Simulation summary

* YMgNi (space group No. 12): r²SCAN (remark: metallic, and in good metals electrons carry most of the heat) B/G 2.58, longitudinal sound velocity vL 4.58 km/s, transverse sound velocity 2.32 km/s, Debye sound velocity vD 2.60 km/s, θ_Debye 282 K, κ_min 0.68 W/m·K
* LiCuGa₂Te₄ (space group No. 82): r2SCAN+rVV10 B/G 2.13, longitudinal sound velocity vL 3.64 km/s, transverse sound velocity 1.96 km/s, Debye sound velocity vD 2.19 km/s, θ_Debye 214 K, κ_min 0.46 W/m·K
* Mg₃PdGa₃ (space group No. 12): r²SCAN (remark: metallic, and in good metals electrons carry most of the heat) B/G 1.86, longitudinal sound velocity vL 4.67 km/s, transverse sound velocity 2.61 km/s, Debye sound velocity vD 2.91 km/s, θ_Debye 331 K, κ_min 0.80 W/m·K
* BaInGa₂Sn (space group No. 44): r²SCAN (remark: metallic, and in good metals electrons carry most of the heat) B/G 2.50, longitudinal sound velocity vL 3.33 km/s, transverse sound velocity 1.70 km/s, Debye sound velocity vD 1.90 km/s, θ_Debye 189 K, κ_min 0.42 W/m·K
* RuMo₂Te₄ (space group No. 2): r2SCAN+rVV10 B/G 1.75, longitudinal sound velocity vL 3.30 km/s, transverse sound velocity 1.88 km/s, Debye sound velocity vD 2.09 km/s, θ_Debye 212 K, κ_min 0.46 W/m·K
* Ta₅Ge₃B (space group No. 193): r²SCAN (remark: metallic, and in good metals electrons carry most of the heat) B/G 1.77, longitudinal sound velocity vL 5.26 km/s, transverse sound velocity 2.98 km/s, Debye sound velocity vD 3.32 km/s, θ_Debye 399 K, κ_min 1.0 W/m·K
* Ta₄NiPt (space group No. 124): r²SCAN (remark: metallic, and in good metals electrons carry most of the heat) B/G 2.29, longitudinal sound velocity vL 4.82 km/s, transverse sound velocity 2.53 km/s, Debye sound velocity vD 2.83 km/s, θ_Debye 331 K, κ_min 0.85 W/m·K
* Hf₃Rh₅ (space group No. 55): r²SCAN (remark: metallic, and in good metals electrons carry most of the heat) B/G 2.90, longitudinal sound velocity vL 4.76 km/s, transverse sound velocity 2.31 km/s, Debye sound velocity vD 2.60 km/s, θ_Debye 306 K, κ_min 0.82 W/m·K
* C₃₀H₂₆Cu₃N₄O₁₀ (space group No. 2): r2SCAN+rVV10 B/G 2.71, longitudinal sound velocity vL 2.98 km/s, transverse sound velocity 1.48 km/s, Debye sound velocity vD 1.66 km/s, θ_Debye 234 K, κ_min 0.74 W/m·K
* FeCo₇ (space group No. 225): r²SCAN (remark: metallic, and in good metals electrons carry most of the heat) B/G 2.24, longitudinal sound velocity vL 6.08 km/s, transverse sound velocity 3.21 km/s, Debye sound velocity vD 3.59 km/s, θ_Debye 482 K, κ_min 1.4 W/m·K
* Sr₅Si₂P (space group No. 140): r²SCAN (remark: metallic, and in good metals electrons carry most of the heat) B/G 1.44, longitudinal sound velocity vL 4.49 km/s, transverse sound velocity 2.70 km/s, Debye sound velocity vD 2.99 km/s, θ_Debye 283 K, κ_min 0.56 W/m·K
* SrMgIn2 (space group Pnma): r²SCAN (remark: metallic, and in good metals electrons carry most of the heat) B/G 1.52, longitudinal sound velocity vL 3.80 km/s, transverse sound velocity 2.25 km/s, Debye sound velocity vD 2.50 km/s, θ_Debye 245 K, κ_min 0.50 W/m·K